formula & space group & system & functional & remark & result & measured \\
\hline
tetragonal V$_2$Mo$_3$H & I$\bar{4}$m2 & (105) surface & r2SCAN & - & surface energy 2.70 J/m^2 & - \\
monoclinic PbLaCoRuO$_6$ & Pc & - & HSE06 & - & calculated electronic band gap 1.67 eV & - \\
Hf2CS MAX phase & P63/mmc & - & r2SCAN & - & crystal density 11.21 g/cm³; formation energy with respect to competing phases -45 meV/atom; atomization energy per atom 7.31 eV per atom; DOS at the Fermi level 0.144 per eV per atom & - \\
HfSbTe & Immm & - & r2SCAN & - & heat of formation -0.73 eV per atom & - \\
rhombohedral Ba$_2$Sr$_2$Bi$_3$SnO$_{12}$ & R3 & - & r²SCAN+rVV10 & - & crystal density 7.47 g/cm³; atomization energy per atom 4.83 eV per atom; DOS at the Fermi level 0.123 per eV per atom & - \\
tetragonal silver indium selenide & - & - & r²SCAN+rVV10 & - & heat of formation -0.50 eV per atom & formation enthalpy = -241.8 kJ/mol \\
LiPtAl2 & Fm-3m & - & r2SCAN & - & r2SCAN electron-phonon resistivity at 300 K in the lowest-resistivity direction 6.30 micro-ohm cm; r2SCAN electrical resistivity anisotropy ratio (max/min) 1.00; ρ$_{ph}$(77 K) from Ziman's formula with r2SCAN 0.78 micro-ohm cm; temperature coefficient of the phonon-limited resistivity at 300 K 0.398 % per K; r2SCAN Drude scattering time τ at 300 K 15.2 fs; Drude plasma frequency calculated with r2SCAN 7.15 eV & - \\
SrFe2OS2 & Pmmn & - & r2SCAN & without scattering by spins & lattice thermal conductivity along the a axis at 300 K from the Boltzmann transport equation with r2SCAN 5.48 W/m-K; lattice thermal cond. κ$_{latt}$ ∥ b (T = 300 K, r2SCAN, Boltzmann eq.) 3.83 W/m-K; c-axis lattice thermal conductivity at 300 K from the Boltzmann transport equation with r2SCAN 3.75 W/m-K; lattice contribution to the thermal conductivity at 300 K (directional average, single isotope per element, r2SCAN + BTE) 4.37 W/m-K; largest eigenvalue of κ$_{lat}$ (r2SCAN, phonon BTE, T = 300 K) 5.48 W/m-K & - \\